* sapphire (alumina), silicon-carbon pair (Si(Al)–C(O)), C1 geometry, q = 0: PBEsol at r2SCAN's lattice bond length C-Si (at the defect) 1.792 Å